r2SCAN+U run on NiO10P2V2 (P2_1/c, No. 14) (remark: without LO-TO splitting) finished: highest phonon wavenumber at q = 0 (without LO–TO splitting) = 1146 cm^-1
DFT-r2SCAN run on Sr4Ru3O10 (Cmce) (remark: without LO-TO splitting) finished: highest phonon wavenumber at q = 0 (without LO–TO splitting) = 681 cm^-1
r2SCAN+rVV10 run on Sn2Se3 (tin sesquiselenide) (Cc, No. 9) (remark: without LO-TO splitting) finished: highest phonon wavenumber at q = 0 (without LO–TO splitting) = 245 cm^-1
DFT-r2SCAN run on V5S6 (P-31c) (remark: without LO-TO splitting) finished: highest phonon wavenumber at q = 0 (without LO–TO splitting) = 361 cm^-1
r2SCAN+U run on O20V5W3 (P1, No. 1) (remark: without LO-TO splitting) finished: highest phonon wavenumber at q = 0 (without LO–TO splitting) = 969 cm^-1
DFT-r2SCAN run on As3O12RbSn2 (R-3c, No. 167) (remark: has imaginary modes; without LO-TO splitting) finished: highest phonon wavenumber at q = 0 (without LO–TO splitting) = 1008 cm^-1
r2SCAN+rVV10 run on TbH2Br (R-3m) (remark: without LO-TO splitting) finished: highest phonon wavenumber at q = 0 (without LO–TO splitting) = 1264 cm^-1
DFT-r2SCAN run on Ag3Zn2F7 (I4/mmm) (remark: has imaginary modes; without LO-TO splitting) finished: highest phonon wavenumber at q = 0 (without LO–TO splitting) = 474 cm^-1
r2SCAN+rVV10 run on Ba3GdInS6 (R-3c, No. 167) (remark: without LO-TO splitting) finished: highest phonon wavenumber at q = 0 (without LO–TO splitting) = 315 cm^-1
r2SCAN+U run on F5FeGa (Immm, No. 71) (remark: has imaginary modes; without LO-TO splitting) finished: highest phonon wavenumber at q = 0 (without LO–TO splitting) = 659 cm^-1
DFT-r2SCAN run on CdMg4S5 (P3m1, No. 156) (remark: without LO-TO splitting) finished: highest phonon wavenumber at q = 0 (without LO–TO splitting) = 416 cm^-1
DFT-r2SCAN run on BaC4O4 (barium squarate) (I4/mcm, No. 140) (remark: without LO-TO splitting) finished: highest phonon wavenumber at q = 0 (without LO–TO splitting) = 1820 cm^-1